First-principles data

r²SCAN+D4 gives an isolated sheet of GaInTe2 (bilayer, parallel stacking, Te over Ga) (remark: doubtful) an ionization potential of 5.12 eV.
PBE+D3(BJ) predicts that an isolated sheet of InSe (indium monoselenide) (2L, θ = 180°, Se atop Se) has an ionization potential of 5.73 eV.
LDA predicts that an isolated sheet of GaInS2 (bilayer, 180° twist, S above a hollow site) (remark: doubtful) has an ionization potential of 5.76 eV.
r²SCAN+D3(BJ) gives a sheet of InS (two layers, turned 180°, S over S) an ionization potential of 6.47 eV.
HSE06@PBE predicts that an isolated sheet of GaS (gallium(II) sulfide) (bilayer, 180° twist, S on top of Ga) has an ionization potential of 6.44 eV.
optB88-vdW gives an isolated sheet of SnS2 (tin(IV) sulfide) (parallel bilayer, S-on-S stacking) an ionization potential of 6.99 eV.
HSE06 gives an isolated sheet of PtSSe (parallel bilayer, Se-on-Se stacking) (remark: doubtful) an ionization potential of 6.15 eV.
LDA predicts that an isolated sheet of Bi2Se2Te (bilayer, parallel stacking, Se over Bi) has an ionization potential of 5.74 eV.